Calculated properties

GGA-PBE predicts that tetragonal Pt$_{2}$Co$_{3}$Mn$_{3}$ (P4mm, #99) (under biaxial strain of +2% in the (001) plane, other dimensions fixed) (remark: not the ground state) has a DOS within ~0.2 eV of E$_{F}$ of 0.821 states/eV per atom, a degree of spin polarisation around E$_{F}$ of -41.85 %, a largest local spin magnetic moment μ$_{spin}$ of 3.601 Bohr magnetons and an average in-plane normal stress (+ tensile, − compressive) of 5.559 GPa.
GGA-PBE predicts that a nanosheet of PtSnZr$_{2}$Te$_{8}$ has a DOS within ~0.2 eV of E$_{F}$ of 0.353 states/eV per atom.
revPBE predicts that Ta2NbN3 (P-62m) has a DOS within ~0.2 eV of E$_{F}$ of 0.129 states/eV per atom.
GGA-PBE predicts that tetragonal Ru$_{3}$TaNb$_{2}$ (P4/mmm, #123) has a DOS within ~0.2 eV of E$_{F}$ of 1.028 states/eV per atom, an orientationally averaged unscreened plasma frequency of 5.226 eV, an unscreened plasma energy in the basal plane of 5.414 eV, a free-carrier plasma energy in the c direction of 4.828 eV, a ⟨ρλ⟩ (orientational average) of 7.859 10⁻¹⁶ Ω m² and a basal-plane resistivity scaling figure of merit (ρ$_{0λ}$) of 7.667 10⁻¹⁶ Ω m².
GGA-PBEsol predicts that W2In2PC (Amm2) has a DOS within ~0.2 eV of E$_{F}$ of 0.532 states/eV per atom.
GGA-PBEsol gives SrRuO3 (I4/mcm) a DOS within ~0.2 eV of E$_{F}$ of 0.547 states/eV per atom, a degree of spin polarisation around E$_{F}$ of -18.74 % and a total energy with respect to the Pnma structure of -5.73 meV/atom.
r2SCAN+rVV10 gives hexagonal WAsBr (P$\bar{6}$m2, #187) a DOS within ~0.2 eV of E$_{F}$ of 0.672 states/eV per atom.
PW91 gives hexagonal Tl (thallium) (P6$_{3}$/mmc, #194) a DOS within ~0.2 eV of E$_{F}$ of 0.441 states/eV per atom and a mean carrier speed at the Fermi energy of 10.72 10⁵ m/s.
GGA-PBEsol gives monoclinic Ti$_{3}$Hf$_{2}$N$_{5}$ (C2/m, #12) (under biaxial strain of +2% in the (001) plane, other dimensions fixed) a DOS within ~0.2 eV of E$_{F}$ of 0.415 states/eV per atom, an E(ε) − E(0) of 16.42 meV/atom and an average in-plane normal stress (+ tensile, − compressive) of 12.51 GPa.
GGA-PBEsol predicts that NiAs-type TiAs (P63/mmc) (-0.8% biaxial strain in the (0001) plane) has a DOS within ~0.2 eV of E$_{F}$ of 0.807 states/eV per atom, a mean carrier speed at the Fermi energy of 3.042 10⁵ m/s, an E(ε) − E(0) of 1.442 meV/atom and an average in-plane normal stress (+ tensile, − compressive) of -0.979 GPa.
r²SCAN predicts that monoclinic SnInAg (Cm, #8) has a DOS within ~0.2 eV of E$_{F}$ of 0.400 states/eV per atom.
GGA-PBEsol gives Ti (Im-3m) a DOS within ~0.2 eV of E$_{F}$ of 2.166 states/eV per atom and a mean carrier speed at the Fermi energy of 3.117 10⁵ m/s.